{"formula": "ErCoPb", "sg": "P63mc, no. 186", "xc": "PBE", "enthalpy of formation [eV atom⁻¹]": -0.19}
{"formula": "GdZr2F11", "sg": "Ibam, no. 72", "xc": "PBE+U", "net magnetic moment μ [μB/atom]": 0.50}
{"formula": "BeCo", "sg": "Pm-3m, no. 221", "xc": "PBE", "remark": "doubtful", "spin polarization near the Fermi level [%]": -52.08}
{"formula": "FeMoSi2", "sg": "P21, no. 4", "case": "biaxial ε∥ = +2%, (001) plane", "xc": "PBEsol", "net magnetic moment μ [μB/atom]": 0.10}
{"formula": "Pb5SiC2", "sg": "P3m1, no. 156", "case": "biaxial ε∥ = +1.5%, (0001) plane", "xc": "PBEsol", "mean atomic volume [Å³/atom]": 23.2}
{"formula": "Co2NiSi6", "sg": "I4/mmm", "case": "+1% uniaxial strain along [110]", "xc": "PBE", "density of electronic states g(E) within roughly 0.2 eV on either side of the Fermi level [states/eV per atom]": 0.255, "E_strained − E_unstrained [meV/atom]": 0.573, "uniaxial stress (tension positive) [GPa]": 1.242}
{"formula": "La5YO9", "sg": "P3m1, no. 156", "xc": "SevenNet-0 (machine-learned potential)", "wavenumber of the lowest-lying optical phonon at the Brillouin zone centre (negative if imaginary) [cm⁻¹]": 42.61}
{"formula": "Ba3TaPb2O9", "sg": "P4/mmm, no. 123", "xc": "PBE", "density of electronic states g(E) within roughly 0.4 eV on either side of the Fermi level [states/eV per atom]": 0.067}
{"formula": "α-LiAlO2", "xc": "RPBE", "static dielectric constant κ": 13.5}
{"formula": "Ti3Nb2Cr3N8", "sg": "Pm, no. 6", "xc": "r2SCAN", "density of electronic states g(E) within roughly 0.4 eV on either side of the Fermi level [states/eV per atom]": 0.322, "spin polarization near the Fermi level [%]": -16.11, "largest single-site spin moment (m_max) [μ_B]": 2.170}
{"formula": "V2Se5", "sg": "I4/mmm, no. 139", "xc": "LAK", "remark": "doubtful: it includes the strain energy of another functional's geometry", "enthalpy of formation [eV atom⁻¹]": -0.12}
{"formula": "Rh2O3", "sg": "R-3c", "case": "+1% biaxial strain in the (10-10) plane", "xc": "PBE", "hole conductivity effective mass (directional harmonic mean) [m_0]": 2.370, "E_strained − E_unstrained [meV/atom]": 2.048, "average of the two in-plane principal stresses (tension taken as positive) [GPa]": 2.983}